## Hf1 Si1 Ta1 (100) in P4/nmm, 11.3 Å film
PET-MAD-S 1.6 (machine-learned potential) results
surface energy: 2.51 J/m²

## BaSr4Ca4 in I4/mmm, K substituting for Sr, 1 in 12
r2SCAN+SOC results
remark: doubtful: it includes the strain energy of another functional's geometry
substitution energy: 0.49 eV

## Be1 Ge1 Hg1 Se4 in I-4, neutral Ge-on-Be antisite defect, 35-atom cell, from the pure elements
MACE-MPA-0 (machine-learned potential) results
remark: doubtful
formation energy: 1.58 eV

## Ca1 Ir2 Zn4 (101) in I4/mmm, 4.1 Å film
r2SCAN+SOC results
density of states within about 0.2 eV of the Fermi level: 0.486 states/eV per atom

## CaMn4Ge6 in I-42m, (100) surface, 9.5 Å film
PET-OMat-S (machine-learned potential) results
surface energy: 1.23 J/m²

## Ba4NiO6 in R-3c, neutral Ni interstitial, 44-atom cell
r2SCAN+rVV10 results
theoretical widest gap near the Fermi level: 1.020 eV
theoretical gap between filled and empty levels: 1.020 eV

## Ni4 Sc5 Zn1 (110) in P4/mmm, 6.7 Å film
HSE06 results
remark: doubtful: it includes the strain energy of another functional's geometry
surface energy: 1.39 J/m²

## layered perovskite Sr2VO4, Lu substituting for Sr, 1 in 10
r2SCAN results
substitution energy: -1.14 eV